First-principles data

Sb$_{5}$Se$_{5}$S$_{2}$ [P1] by r²SCAN => volume 31.2 Å³ per atom